compound & symmetry & system & theory & remark & result \\
\hline
splitting of Ge(OH)$_{3}$-OSiH$_{3}$ (model cluster for the oxide of SiGe) at its Ge–O bond with OH⁻ as the etchant in aqueous medium & - & 3 additional explicit H₂O, etchant at 1 mol L⁻¹, alternative pathway (associative) rather than the lowest found & DLPNO-CCSD(T)/CBS//B3LYP-D4 plus ωB97M-V/SMD solvation & this method missed its lab check & Gibbs free energy barrier at 25 °C (largest rise from the reactants or any preceding minimum) 49.0 kJ/mol \\
AlIr & Pm-3m & Cl interstitial defect & LAK + defect scattering theory & not checked against measurements; may not be converged with the cell's size; spin-orbit coupling would change it & Δρ$_{0}$/c in the dilute limit 37.7 μΩ cm per at.% \\
MoI$_{4}$* → MoI$_{3}$* + I* on the Si-terminated tetragonal MoSi$_{2}$(112) surface & - & - & r²SCAN+rVV10//rev-vdW-DF2 & the same calculation in rev-vdW-DF2 missed its lab check; it probably has a faster way to split; no saddle, as the path falls straight to the products; further bonds break past the saddle & barrier along the proposed path, relative to the adsorbed reactant 0.17 eV; energy of the highest point on the proposed path relative to the gas-phase reactant -3.32 eV \\
NH$_{2}$⁻ + ZrCl fragmentation channel of gas-phase ZrCl(NH$_{2}$)⁻ & - & - & ωB97M-V//ωB97X-D3(BJ) & not checked against measurements; a ground state's spin is unsure & energy change on dissociation at 0 K 4.82 eV \\
SiMe3(OEt) adsorbed on amorphous SiO2 with 4.1 Si-CH3 per nm² & - & molecular adsorbate, areal density 0.69 nm⁻² & ωB97M-V//r²SCAN+rVV10 & not checked against measurements; one small patch, and a learned potential made the glass & ΔE$_{ads}$ (negative means binding) -0.71 eV \\
the aqueous cleavage of the Ge-Si bond of Ge(GeH3)(SiH3)(OH)-SiH3 (a cluster model of SiGe) by F⁻ & - & 3 further explicit waters, etchant at 1 mol/L, direct path with no adduct & ωB97M-V/SMD//B3LYP-D4 & this method missed its lab check; no saddle was found, so a constrained structure stands in for it & ΔG(TS1) vs. separated reactants (Ge-F forms, Ge-Si breaks, 25 °C) 140.4 kJ/mol \\
amorphous InGaZnO_x (In/Ga/Zn molar ratio 1/1/4) & - & O atom (neighbours Ga at 1.89 Å (which has 5 O), Zn at 2.04 Å (4 O), Ga at 2.08 Å (5 O), In at 2.25 Å (5 O); H at 2.21 Å; 2.21 Å from the defect) at interstitial H (charge 0; as H on metal; nearest metals Zn at 1.8 Å, Zn at 2.1 Å, Ga at 2.4 Å, Zn at 2.4 Å and Zn at 2.9 Å) & LAK on r²SCAN geometries & a learned potential made the glass; this form is never the stable one in HSE06 & s-projected atomic spin population (PAW sphere) 0.004 electrons; atomic p spin population (PAW sphere) 0.100 electrons \\
In-Ga-O in the amorphous phase (In:Ga at. ratio 1:1) & - & In atom (bonded to 4 O; to 5 O without the defect; 2.51 Å from the defect) at an O vacancy holding one H (charge +1; as H on metal; the missing O was bonded to 4 In; nearest metals In at 2.2 Å, In at 2.3 Å, In at 2.4 Å, In at 2.5 Å and In at 3.7 Å) & DFT-r2SCAN & not checked against measurements; a learned potential made the glass; without the cell's charged background, about 0.2 eV higher per unit of positive charge; with the core hole its sign may differ & initial-state In 1s core-level binding energy shift relative to the In average in the defect-free film 0.23 eV; In 1s binding energy shift in the initial-state approximation, relative to the same atom without the defect 0.29 eV \\